At the DFT-PBEsol level, an isolated Au adatom on H-passivated Si(111) with one H per top-layer Si atom (surface reactions not excluded) (remark: the same calculation in r2SCAN+rVV10 missed its lab check; it reacts with the surface, and a lower structure may well be missing) shows an E$_b$ = E$_{slab}$ + E$_{atom}$ − E$_{slab}$+atom of 1.76 eV. At the r2SCAN+rVV10 level, one adsorbed Pt atom on the bare (110) surface of RuAl (without surface reaction) (remark: this method missed its lab check; the program warned about an electronic state; the slab's magnetism may be an artefact) shows an E$_b$ = E$_{slab}$ + E$_{atom}$ − E$_{slab}$+atom of 5.84 eV. According to rev-vdW-DF2, one adsorbed Mg atom on the bare (100) surface of MgO (without surface reaction) (remark: the same calculation in r2SCAN+rVV10 missed its lab check) has an E$_b$ = E$_{slab}$ + E$_{atom}$ − E$_{slab}$+atom of 0.37 eV. According to rev-vdW-DF2, a single Mg adatom on monolayer MoTe$_2$ (without surface reaction) (remark: the same calculation in r2SCAN+rVV10 missed its lab check) has an E$_b$ = E$_{slab}$ + E$_{atom}$ − E$_{slab}$+atom of 0.29 eV. According to RPBE, one adsorbed Pd atom on the bare (100) surface of ZrN (without surface reaction) (remark: the same calculation in r2SCAN+rVV10 missed its lab check) has an E$_b$ = E$_{slab}$ + E$_{atom}$ − E$_{slab}$+atom of 2.36 eV. At the DFT-PBEsol level, a single Bi adatom on β-Si3N4(10-10) with 4.5 NH2 and 4.5 NH per nm² (without surface reaction) (remark: the same calculation in r2SCAN+rVV10 missed its lab check) shows an E$_b$ = E$_{slab}$ + E$_{atom}$ − E$_{slab}$+atom of 0.15 eV. According to DFT-PBEsol, one adsorbed Zn atom on the bare (110) surface of GaAs (without surface reaction) (remark: the same calculation in r2SCAN+rVV10 missed its lab check) has an E$_b$ = E$_{slab}$ + E$_{atom}$ − E$_{slab}$+atom of 0.97 eV. At the RPBE level, a single Nb adatom on Mo(110), with half a layer of O in threefold hollows (2×1) (including any reaction with the surface) (remark: the same calculation in r2SCAN+rVV10 missed its lab check; it reacts with the surface, and a lower structure may well be missing) shows an E$_b$ = E$_{slab}$ + E$_{atom}$ − E$_{slab}$+atom of 5.25 eV.